Calculated properties

Sn at the Σ9 (114)[1-10] symmetric tilt grain boundary in bcc Mo (substituting for Mo, 1.19 solute atoms per nm²) was studied in PBEsol + Landauer transport (remark: the same calculation in r2SCAN missed its lab check on pure metals' clean boundaries; may not be converged), where its ΔγGB (specific resistance change from the clean GB) equals 0.015 fΩ m², its areal resistance equals 0.854 fΩ m², its mean electron reflection probability equals 52.0 % and its Landauer G/A equals 0.6091 ×10¹⁵ S/m².

Ag at the Σ9 (111)/(-1-15)[1-10] asymmetric tilt grain boundary in fcc Cu (substitutional at Cu site, 3.01 solute atoms/nm²) was studied in PBEsol + Landauer transport (remark: the same calculation in r2SCAN missed its lab check on pure metals' clean boundaries; a lower structure may exist; may not be converged), where its ΔγGB (specific resistance change from the clean GB) equals 0.013 fΩ m², its areal resistance equals 0.156 fΩ m², its mean probability of electron backscattering into the (111) grain for incidence from that grain equals 14.2 %, its mean probability of electron backscattering into the (-1-15) grain for incidence from that grain equals 15.6 % and its Landauer G/A equals 0.9559 ×10¹⁵ S/m².

Sc at the (10-12)[1-210] symmetric tilt grain boundary in hcp Ru (substitutional at Ru site, 2.92 solute atoms/nm²) was studied in r2SCAN + Landauer transport (remark: this method missed its lab check on pure metals' clean boundaries; may not be converged), where its ΔγGB (specific resistance change from the clean GB) equals 0.043 fΩ m², its areal resistance equals 0.587 fΩ m², its mean electron reflection probability equals 50.5 % and its Landauer G/A equals 0.8605 ×10¹⁵ S/m².